When the band of the symmetric Si-C stretch of CH3 bonded to Si (mixed with the skeletal bend at Al bonded to six O; one mode per cell) at the reacting site after the step O-H* + SiMe3Cl → O-SiMe3* + HCl on OH-terminated α-Al<sub>2</sub>O<sub>3</sub>(0001) with 15.3 bridging OH nm⁻² (supercell cross-section 1.4 nm²) is calculated with HSE06-D3(BJ) (remark: not checked against measurements; the product may have lower forms; less sure, as it couples to atoms that were held), the infrared band strength per cell for out-of-plane polarisation is 29 km/mol.
When the band of the Si-Cl stretch of Cl bonded to Si (mixed with the motion of the slab's own bonds; 2 modes per cell) at the reacting site after the step SiH2Cl2(g) → SiH2Cl* + Cl* (at two bonded surface atoms (bare Si and bare Si)) on Si(110) slab with H atoms on the remaining surface sites (supercell cross-section 1.3 nm²) is calculated with rev-vdW-DF2 (remark: not checked against measurements; the product may have lower forms), the infrared band strength per cell for out-of-plane polarisation is 34 km/mol.
We ran DFT-PBEsol on the band of the Ge-H stretch of GeH bonded to three Si (one mode per cell) on Si0.5Ge0.5(100), with OH on each dimer's Si and H on its Ge, on alternate sides of the row (supercell cross-section 1.2 nm²) (remark: not checked against measurements; one random arrangement of the alloy) and found that its infrared band strength per cell for out-of-plane polarisation is 14 km/mol.
We ran DFT-PBEsol on the band of the rock of CH3 bonded to N (mixed with the antisymmetric deformation of CH3 bonded to N; the highest in wavenumber of 3 such; 2 modes per cell) at the reacting site after the step N-H* + SiMe2(NMe2)2 → N-SiMe(NMe2)2* + CH4 on NH<sub>2</sub>/NH-terminated β-Si<sub>3</sub>N<sub>4</sub>(0001) (6.0 NH<sub>2</sub> nm⁻², 6.0 NH nm⁻²) (supercell cross-section 1.5 nm²) (remark: not checked against measurements; the product may have lower forms; rough, from few k-points) and found that its I<sub>IR</sub> per cell (in-plane, x + y) is 120 km/mol.